Computed values

MoS2, molybdenum recoil atom, 2H, PKA with 6 S neighbours, 150 atoms, T = 0 K, r2SCAN+rVV10 lattice, direction [1 -0.71 -0.29 -0.73], 24° from the closest bond vector, passing 1.0 Å from the S atom 2.2 Å ahead, one run with E_PKA = 20.6 eV
functional: r2SCAN molecular dynamics
PKA kinetic energy at t = 6.56 fs: 18.20 eV
PKA kinetic energy at t = 10.36 fs: 14.84 eV
PKA kinetic energy at t = 14.65 fs: 10.45 eV
PKA kinetic energy at t = 21.36 fs: 6.16 eV
PKA kinetic energy at t = 30.19 fs: 4.67 eV
PKA kinetic energy at t = 45.55 fs: 4.52 eV

GaP (F-43m), recoiling Ga atom, bonded to 4 P, 144-atom cell at 0 K, kicked along [-1 1 0.2], 43° from pointing at a bonded neighbour, on a line that passes 0.5 Å from the Ga atom 3.8 Å ahead, one trajectory after a recoil of 13.1 eV
functional: r2SCAN molecular dynamics
PKA kinetic energy at t = 59.57 fs: 2.45 eV
PKA kinetic energy at t = 88.94 fs: 1.15 eV
PKA kinetic energy at t = 130.65 fs: 0.38 eV
PKA kinetic energy at t = 196.67 fs: 0.08 eV
PKA kinetic energy at t = 290.58 fs: 0.13 eV
PKA kinetic energy at t = 436.68 fs: 0.13 eV

HfO2, hafnium recoil atom, monoclinic P2_1/c baddeleyite structure with a < b < c and β = 99°, CN = 7 (O), 192-atom cell, 0 K, knock-on about 3° from the direction straight away from one bonded neighbour, 16° off aiming at a bonded neighbour, 68° to [001], line of flight 0.6 Å from the O atom 2.1 Å in front, one MD trajectory after a 61.6 eV recoil
functional: r2SCAN molecular dynamics
PKA kinetic energy at t = 1041.82 fs: 0.17 eV
PKA kinetic energy at t = 1563.05 fs: 0.23 eV

WS2, tungsten recoil atom, 2H phase, CN = 6 (S), 150-atom supercell, T = 0 K, r2SCAN+rVV10 lattice parameters, v₀ ∥ [-1 0.52 0.48 0.11], 36° from a bond axis, miss distance 0.9 Å to the W atom 3.0 Å ahead, single MD trajectory, 35.7 eV PKA
functional: r2SCAN molecular dynamics
PKA kinetic energy at t = 8.61 fs: 32.06 eV
PKA kinetic energy at t = 12.54 fs: 28.42 eV
PKA kinetic energy at t = 18.97 fs: 22.16 eV
PKA kinetic energy at t = 27.6 fs: 14.07 eV
PKA kinetic energy at t = 42.9 fs: 5.05 eV
PKA kinetic energy at t = 62.16 fs: 3.42 eV

InGaAs2, gallium recoil atom, CuAu-type ordered zincblende, As_4 first-neighbour shell, 144 atoms, T = 0 K, direction [-0.41 -1 -0.02] at 41° to the closest bond, passing 1.3 Å from the As atom 4.7 Å ahead, one MD run with a 24.8 eV recoil
functional: r2SCAN molecular dynamics
PKA kinetic energy at t = 58.98 fs: 1.44 eV
PKA kinetic energy at t = 88.17 fs: 1.25 eV
PKA kinetic energy at t = 131.69 fs: 0.02 eV
PKA kinetic energy at t = 199.23 fs: 0.23 eV
PKA kinetic energy at t = 292.18 fs: 0.35 eV
PKA kinetic energy at t = 438.83 fs: 0.35 eV

InP (F-43m), phosphorus recoil atom, 10.9 eV transferred to an atom coordinated to 4 In, single event, 144 atoms per cell, 0 K, initial momentum along [0.75 0.4 1], 54° off the direction to a bonded atom, P lying 3.9 Å downrange at a lateral offset of 1.4 Å
functional: r2SCAN molecular dynamics
remark: may be off, as a trajectory didn't conserve energy well
PKA kinetic energy at t = 4.05 fs: 10.44 eV
PKA kinetic energy at t = 5.44 fs: 10.13 eV
PKA kinetic energy at t = 8.3 fs: 9.38 eV
PKA kinetic energy at t = 11.28 fs: 8.58 eV
PKA kinetic energy at t = 17.62 fs: 7.46 eV
PKA kinetic energy at t = 26.07 fs: 6.47 eV

SiC (P6_3mc), silicon recoil atom, 4H polytype, single trajectory of a 42.8 eV PKA on one of the inequivalent sites, coordinated by 4 C, 192-atom supercell at 0 K, recoil direction about 3° from [000-1] and 68° from the direction to a bonded neighbor, impact parameter 0.2 Å with the C atom 3.1 Å ahead
functional: r2SCAN molecular dynamics
PKA kinetic energy at t = 37.72 fs: 3.62 eV
PKA kinetic energy at t = 54.44 fs: 3.02 eV
PKA kinetic energy at t = 81.97 fs: 1.42 eV
PKA kinetic energy at t = 122.39 fs: 0.05 eV
PKA kinetic energy at t = 185.06 fs: 0.11 eV
PKA kinetic energy at t = 275.85 fs: 0.01 eV

Si2N2O, recoiling Si atom, sinoite structure, axes c < b < a, bonded to 3 N and 1 O, 200-atom cell at 0 K, kicked about 3° off the line of one of its bonds, towards that neighbour, 3° from pointing at a bonded neighbour, 97° from the c axis, on a line that passes 0.1 Å from the O atom 1.6 Å ahead, one trajectory after a recoil of 32.6 eV
functional: r2SCAN molecular dynamics
PKA kinetic energy at t = 3.76 fs: 18.63 eV
PKA kinetic energy at t = 5.34 fs: 7.23 eV
PKA kinetic energy at t = 7.78 fs: 1.12 eV
PKA kinetic energy at t = 10.8 fs: 0.24 eV
PKA kinetic energy at t = 16.1 fs: 0.08 eV
PKA kinetic energy at t = 24.28 fs: 0.48 eV

SiO2, silicon recoil atom, α-quartz structure, PKA coordinated by 4 O, 180-atom supercell, T = 0 K, recoil direction ~3° from [10-10] and 50° from the direction to a bonded neighbor, impact parameter 1.0 Å to the O atom 4.0 Å ahead, single trajectory at a PKA energy of 35.7 eV
functional: r2SCAN molecular dynamics
PKA kinetic energy at t = 37.56 fs: 0.18 eV
PKA kinetic energy at t = 56.36 fs: 2.51 eV
PKA kinetic energy at t = 82.23 fs: 0.94 eV
PKA kinetic energy at t = 124.34 fs: 0.86 eV
PKA kinetic energy at t = 185.31 fs: 0.03 eV
PKA kinetic energy at t = 276.85 fs: 0.06 eV

InGaZnO4, oxygen recoil atom, layered, Ga/Zn-ordered structure, axes b < a < c, bonded to 3 In and 1 Zn, 182-atom cell at 0 K, kicked along [-0.74 1 -0.52], 51° from pointing at a bonded neighbour, on a line that passes 0.7 Å from the Ga atom 3.8 Å ahead, one trajectory after a recoil of 17.2 eV
functional: r2SCAN molecular dynamics
remark: may be off, as a trajectory didn't conserve energy well
PKA kinetic energy at t = 312.18 fs: 0.09 eV
PKA kinetic energy at t = 469.68 fs: 0.07 eV